Q: What does RPBE//rev-vdW-DF2 give for the reaction Ru(C2H5)(CO)2* → Ru(CO)2* + C2H5* on Ru(10-11) (remark: the barrier may be far too high, as the path may not begin at the reactant's lowest pose)?
A: The Ea from the adsorbed reactant is 0.55 eV.

Task: estimate the RPBE//rev-vdW-DF2 result for MoO₂Cl₂* → MoO₂Cl* + Cl* on Mo(321) precovered with 10.8 O/nm² (supercell area of 1.11 nm²) (remark: the layer rearranges into a higher form than its reference, and a lower one may exist; an adsorbed state may be short-lived; further bonds break past the saddle).
Answer: Ea from the adsorbed reactant 0.04 eV